{"formula": "α-cristobalite SiO2(101) with 4.9 single silanols per nm²", "case": "band of the antisymmetric N-C stretch of CH3 bonded to N (mixed with the rock of CH3 bonded to N; skeletal bend at Si bonded to C, two N and O; the lower in wavenumber of 2 such; one mode per cell) at the reacting site after the step O-H* + SiMe2(NMe2)2 → O-SiMe(NMe2)2* + CH4, 1.6 nm² cell", "xc": "rev-vdW-DF2", "remark": "such values missed their lab check in r2SCAN+rVV10; the product may have lower forms", "harmonic wavenumber [cm-1]": 1127}
{"formula": "free-standing (11-20)-cut membrane of corundum-structured Al2O3 (R-3c) comprising 6 cationic layers", "case": "indices for (a, b, c) = (4.8, 4.8, 13.0) Å, substitutional NH on O sites, 2 per 36 Å² on each side", "xc": "r2SCAN+rVV10", "remark": "not checked against measurements", "surface stress along the cell's 5.12 Å edge (positive if tensile) [N/m]": -0.80, "surface stress perpendicular to the cell's 5.12 Å edge (positive if tensile) [N/m]": 1.35, "magnitude of the shear surface stress along the cell's 5.12 Å edge [N/m]": 1.37}
{"formula": "rutile-phase TiO2", "case": "(001) film, +3% biaxial strain, space group I-4, ideal rutile axes with a ≤ b", "xc": "PBEsol", "remark": "the same calculation in PBEsol on the r2SCAN+rVV10 structure missed its lab check", "optical permittivity along a": 6.45, "optical permittivity along b": 6.45, "optical permittivity along c": 8.38}
{"formula": "the reaction Ir(cod)(Cp)* → Ir(cyclo[CCHCHCHCH])(cod)* + H* on Ir(211)", "case": "cod: 1,5-cyclooctadiene", "xc": "r2SCAN+rVV10//rev-vdW-DF2", "remark": "the same calculation in rev-vdW-DF2 missed its lab check", "activation barrier from the adsorbed reactant [eV]": 0.74, "energy of the transition state relative to the gas-phase reactant [eV]": -1.87}
{"formula": "a-HfO2 with a surface OH coverage of 6.7 per nm²", "case": "reaction O-H* + SiMe3Cl → O-SiMe3* + HCl (SiMe3Cl = chlorotrimethylsilane), slab cell with a surface area of 1.19 nm²", "xc": "HSE06-D3(BJ)//r2SCAN+rVV10", "remark": "r2SCAN+rVV10 missed its lab check on barriers; a lower path may exist; one patch of a glass that a learned potential made", "activation barrier (from the adsorbed state) [eV]": 0.98, "transition-state energy (relative to the separated reactants) [eV]": -0.05}
{"formula": "amorphous In-Zn oxide (In:Zn = 1:1)", "case": "Zn atom (bonded to 4 O; 3.44 Å from the defect) at an O vacancy (charge 0; the missing O was bonded to 2 In and 1 Zn; nearest metals In at 1.7 Å, Zn at 1.7 Å, In at 1.8 Å, Zn at 3.4 Å and Zn at 3.5 Å)", "xc": "r2SCAN", "remark": "not checked against measurements; a learned potential made the glass; with the core hole its sign may differ", "initial-state Zn 1s binding-energy shift (relative to its element's mean in the defect-free film) [eV]": 0.12, "initial-state Zn 1s binding-energy shift (relative to the same atom without the defect) [eV]": 0.07}
{"formula": "InGaZnO4", "sg": "P2/m", "case": "Zn on In's site, Ga and Zn ordered in rows, charge +1, spin 1, on the In site with 6 O at a mean 2.19 Å, about Cs symmetry, nucleus: In with 6 O at 2.14 to 2.22 Å, 2.19 Å from the atom with the most spin, mean of 2 alike", "xc": "r2SCAN on HSE06 geometries", "remark": "the isotropic part lacks core polarization", "isotropic ¹¹⁵In hyperfine coupling a [MHz]": -69.5, "axial ¹¹⁵In hyperfine coupling b (A∥ = a + 2b) [MHz]": -0.66}
{"formula": "polar orthorhombic HfO2 (space group Pca2_1) with 12.5% of the cations replaced by Sc and 12.5% by Nb", "case": "stress-free cell, one SQS of composition Hf24Sc4Nb4O64, uniform +P to -P reversal, polar ↔ spacer layers", "xc": "r2SCAN", "remark": "not checked against measurements", "switching barrier [meV per formula unit]": 49.1, "energy of the reversed state relative to the start, with the dopants left in place [meV per formula unit]": 2.8, "spontaneous polarization (half the charge switched along c) [μC/cm²]": 52.5}